Compound & System & Method & Remark & Result \\
\hline
bilayer of α-In$_{2}$Se$_{3}$-type In$_{2}$S$_{3}$, upper layer fourfold side up and lower layer fourfold side down, sliding from AbBcA BaCcB to AbBcA CbAaC stacking & under 1 GPa of vertical compressive stress, atomic planes lettered upward, capitals mark anions & r2SCAN+rVV10 & not checked against measurements; a layer's own planes slip at some shifts, so it may keep its form only by symmetry; a change to the β form may be easier than sliding & barrier height along the sliding path 32.50 meV per unit cell; areal sliding energy barrier 2.509 meV Å⁻² \\
bilayer of BiTeCl (Te-Bi-Cl from the bottom) sliding from AbC AbC to AbC BcA stacking & bottom-up stacking notation, uppercase anions & r2SCAN+rVV10 & not checked against measurements & interlayer sliding barrier out of the AbC BcA stacking 20.24 meV per unit cell; maximum interlayer shear stress for sliding out of AbC AbC stacking 279 MPa \\